DFT results

1. Rh3Se8 [R-3]: r²SCAN+rVV10 net moment 0.00 μB per atom
2. Lu3Co2Si3 [Cmcm], pair: Co Si: a learned potential, in random cells that it relaxed and DFT didn't ordering energy by a learned potential, in cells that it relaxed and DFT didn't 231 meV per atom
3. beta-gallium oxyhydroxide, (010)-oriented surface: HSE06, as a correction to r²SCAN+rVV10 ionisation energy by HSE06 6.35 eV, electron affinity by HSE06 at the most stable face 0.93 eV
4. Sr3Fe3TaSi2O14 [P321], (11-21)-oriented surface: r2SCAN (remark: may be polar) surface energy 1.08 J/m²
5. Sr4Nb5O15 [C2/c]: r2SCAN density 5.46 g/cm³, energy above competing phases 1 meV/atom, cohesive energy 6.54 eV/atom, states at Fermi level 0.21 per eV per atom
6. Rh4Pt5 [I4/mmm]: r2SCAN density 17.42 g/cm³, energy above competing phases 5 meV/atom, cohesive energy 5.60 eV/atom, states at Fermi level 1.48 per eV per atom
7. FeCo5 [Cmmm], (131) surface: PET-MAD, on structures that it relaxed and DFT didn't (remark: on (131), next to Co and Fe) energy of H2O's fragments side by side by a learned potential, which relaxed the structures -1.75 eV
8. Ag2CdGeTeS3 [Cm]: r²SCAN+rVV10 bulk modulus 53 GPa
9. LaBiO3 [C2/c]: r²SCAN+rVV10 energy of formation -2.48 eV per atom
10. ZrTi3N4 [Pm-3m]: r2SCAN bulk modulus 282 GPa
11. BaZrTeO6 [P-31c]: r2SCAN energy of formation -2.53 eV per atom
12. CeMnSi2 [Cmcm]: r2SCAN density 5.59 g/cm³, energy above competing phases -18 meV/atom, cohesive energy 4.79 eV/atom, states at Fermi level 0.70 per eV per atom
13. Zn2Sn2SbAs3 [C2]: HSE06 computed band gap 0.53 eV
14. GdBrF2 [P21/m]: HSE06 computed band gap 5.35 eV
15. Y16C7OS8 [P-1], no spin: HSE06 computed band gap 0.00 eV
16. Y3CuGe2 [Pnma]: r²SCAN+rVV10 bulk modulus 81 GPa
17. LuNiGa2 [Cmcm], (112)-oriented surface, no spin: r2SCAN surface energy 1.51 J/m²
18. tetracalcium trialuminate [I-43m]: r2SCAN density 2.59 g/cm³, energy above competing phases 38 meV/atom, cohesive energy 6.19 eV/atom [lab value: density = 2.5 g/cm³ (sodalite type, single crystal, directly measured density)]
19. MgCdZn2O4 [I-42m], neutral vacancy on the O sublattice, O-rich: r2SCAN defect formation energy 3.95 eV
20. Ir16Si15P [Cm]: r2SCAN shear modulus 91 GPa, Young's modulus 240 GPa
21. CaSnSe2 [I41/amd], (001)-oriented surface: r²SCAN+rVV10 surface energy 0.43 J/m²
22. Li2CdSiTe4 [I-4]: HSE06 computed band gap 2.44 eV
23. Rh16W7TeO48 [Fmmm]: r2SCAN density 8.18 g/cm³, energy above competing phases -1 meV/atom, cohesive energy 5.35 eV/atom
24. Y4BCl5 [C2/m]: r²SCAN+rVV10 energy of formation -2.01 eV per atom
25. Ta4SiC2 [Cmcm], W as a dilute alloying solute: r2SCAN heat of solution of W 0.19 eV, heat of solution of W at saturation 0.68 eV, change of volume by one atom of W -2.3 Å³
26. ZrFe2Si2 [I4/mmm], no spin: r2SCAN density 6.34 g/cm³, cohesive energy 5.35 eV/atom, states at Fermi level 0.517 per eV per atom
27. Cu2GeTeS2 [Cc]: r2SCAN bulk modulus 69 GPa
28. PbMg11Zn24O36 [Fmm2]: r²SCANh energy of formation -1.99 eV per atom
29. Sc5S6 [C2/m], (131)-oriented surface: r²SCAN+rVV10 surface energy 0.78 J/m²
30. V2Co21B6 [Fm-3m]: r2SCAN bulk modulus 233 GPa
31. Zr3Tc2Al [P-3m1]: r2SCAN net moment 0.00 μB per atom
32. Ba16Ag8Sc7AlO32 [I4/mmm], (211) surface: r2SCAN surface energy 1.02 J/m²